Simulation summary

- rhombohedral Al$_{5}$PAs$_{3}$Sb (R3m, No. 160): SevenNet-l3i5 (machine-learned potential) volume 24.2 Å³ per atom